DFT results

CaHf2O6Sr (P4/mmm) was studied in PBEsol, where its formation energy equals -3.41 eV per atom.